Computed values

compound  space group  method  result
C30H24CoN8O10  P-1  r²SCAN+rVV10  average net Bader charge per Co atom 1.49 e; average net Bader charge per C atom 0.42 e; average net Bader charge per O atom -1.23 e; average net Bader charge per N atom -0.95 e; average net Bader charge per H atom 0.24 e
RhSb3Sr3  C2/m  r²SCAN+rVV10  average net Bader charge per Sr atom 1.37 e; average net Bader charge per Rh atom -0.92 e; average net Bader charge per Sb atom -1.06 e
Cl8H2MnTl  C2/m  r²SCAN+U+rVV10  average net Bader charge per Tl atom 1.39 e; average net Bader charge per Mn atom 1.61 e; average net Bader charge per H atom 0.41 e; average net Bader charge per Cl atom -0.48 e
VCu4Au5  P4/mmm  r2SCAN meta-GGA  average net Bader charge per V atom 1.11 e; average net Bader charge per Cu atom 0.35 e; average net Bader charge per Au atom -0.50 e
GaMg5Zn4  P4/mmm  r2SCAN meta-GGA  average net Bader charge per Mg atom 1.54 e; average net Bader charge per Zn atom -1.54 e; average net Bader charge per Ga atom -1.55 e
ZrTiNi2  P21/m  r2SCAN meta-GGA  average net Bader charge per Zr atom 1.47 e; average net Bader charge per Ti atom 1.31 e; average net Bader charge per Ni atom -1.39 e
Ti2MnIr  P4/mmm  r2SCAN meta-GGA  average net Bader charge per Ti atom 1.37 e; average net Bader charge per Mn atom -1.06 e; average net Bader charge per Ir atom -1.68 e
NiPtSb  P21/m  r2SCAN meta-GGA  average net Bader charge per Ni atom 0.01 e; average net Bader charge per Pt atom -0.62 e; average net Bader charge per Sb atom 0.62 e
Al2CaCu3  Cmmm  r2SCAN meta-GGA  average net Bader charge per Ca atom 1.37 e; average net Bader charge per Cu atom -1.00 e; average net Bader charge per Al atom 0.81 e
Ba8IrAu2  C2/m  r2SCAN meta-GGA  average net Bader charge per Ba atom 0.66 e; average net Bader charge per Ir atom -2.16 e; average net Bader charge per Au atom -1.55 e
Bi2Pb5Po2S6  P-3m1  r²SCAN+rVV10  average net Bader charge per Pb atom 1.06 e; average net Bader charge per Bi atom 0.82 e; average net Bader charge per Po atom -0.33 e; average net Bader charge per S atom -1.04 e
Al9Ir3La2  C2/c  r2SCAN meta-GGA  average net Bader charge per La atom 1.27 e; average net Bader charge per Ir atom -4.70 e; average net Bader charge per Al atom 1.29 e
HfPd2Zn2  C2/c  r2SCAN meta-GGA  average net Bader charge per Hf atom 1.66 e; average net Bader charge per Pd atom -0.83 e; average net Bader charge per Zn atom 0.00 e
Br2O2Sr2Zn  I4/mmm  r²SCAN+rVV10  average net Bader charge per Sr atom 1.57 e; average net Bader charge per Zn atom 1.23 e; average net Bader charge per O atom -1.41 e; average net Bader charge per Br atom -0.78 e
AlGaPt4Sc2  Amm2  r2SCAN meta-GGA  average net Bader charge per Sc atom 1.71 e; average net Bader charge per Pt atom -1.47 e; average net Bader charge per Ga atom 0.50 e; average net Bader charge per Al atom 1.96 e
Ba2Bi3Pd2  Cmcm  r²SCAN+rVV10  average net Bader charge per Ba atom 1.21 e; average net Bader charge per Pd atom -0.49 e; average net Bader charge per Bi atom -0.48 e
PaSb2  P4/nmm  r²SCAN+rVV10  average net Bader charge per Pa atom 1.59 e; average net Bader charge per Sb atom -0.79 e
CsKTlSb  Amm2  r²SCAN+rVV10  average net Bader charge per Cs atom 0.67 e; average net Bader charge per K atom 0.76 e; average net Bader charge per Tl atom -0.31 e; average net Bader charge per Sb atom -1.13 e
O4PdSr2  Pbam  r2SCAN meta-GGA  average net Bader charge per Sr atom 1.57 e; average net Bader charge per Pd atom 1.40 e; average net Bader charge per O atom -1.14 e
Ag2S4SbTe  C2/c  r2SCAN meta-GGA  average net Bader charge per Ag atom 0.50 e; average net Bader charge per Sb atom 1.25 e; average net Bader charge per Te atom 0.77 e; average net Bader charge per S atom -0.76 e
Ba3In2P4  Pnnm  r²SCAN+rVV10  average net Bader charge per Ba atom 1.35 e; average net Bader charge per In atom 0.78 e; average net Bader charge per P atom -1.40 e
Br2Cl6K  C2/c  r²SCAN+rVV10  average net Bader charge per K atom 0.87 e; average net Bader charge per Br atom 0.32 e; average net Bader charge per Cl atom -0.25 e
YWO4Br  C2/m  r2SCAN meta-GGA  average net Bader charge per Y atom 2.30 e; average net Bader charge per W atom 3.00 e; average net Bader charge per O atom -1.15 e; average net Bader charge per Br atom -0.72 e
Pd2CuZn3  P-3m1  r2SCAN meta-GGA  average net Bader charge per Pd atom -0.57 e; average net Bader charge per Cu atom -0.04 e; average net Bader charge per Zn atom 0.39 e